Calculated properties

Formula & System & Theory & Remark & Result \\
\hline
polar orthorhombic (Pca21) Hf0.5Zr0.5O2 with Y on 6.25% of the cation sites, Ga on 6.25% of the cation sites and compensating vacancies on 3.12% of the O sites & stress-free, one quasi-random Hf14Zr14Y2Ga2O62 cell, uniform polarization reversal with the polar and spacer layers swapping roles & r2SCAN+rVV10 & - & saddle-point volume per cation site 33.96 Å3; calculated VBM–CBM gap (at the transition state) 4.16 eV \\
oxygen interstitial defect in a-In-Ga-O, In/Ga = 1/1 & site geometry at q = 0: peroxide, O(1)–Ga 2.00 Å, O(1)–In 2.16 Å, O(2)–In 2.22, 2.34, 2.53 Å & HSE06 (relaxed in HSE06) & a learned potential made the glass; not checked against measurements, and a related check on crystals missed; the RPA puts such levels lower in energy; one site in one model & (0/-2) defect level below the bottom of the conduction band 0.93 eV \\